Calculated properties

Calculations on electrons in AgPdAuF$_{6}$ [P4$_{2}$nm] with r²SCAN with spin–orbit coupling (remark: The undoped crystal's own electrons and holes change the coefficient by 10 μV/K or more up to 10¹⁹ per cm³ at 600 K and up to 10²⁰ at 900 K, and the second set's often at heavier doping and lower temperature too. Those values hang on the gap, and on giving electrons and holes the same relaxation time. r2SCAN usually makes a gap too narrow. HSE06 gives these bands a gap of 1.04 eV) yield a (PF/τ)_max (300 K) of 10 ×10¹⁰ W/(m K² s), a (PF/τ)_max (600 K) of 22 ×10¹⁰ W/(m K² s) and a (PF/τ)_max (900 K) of 31 ×10¹⁰ W/(m K² s).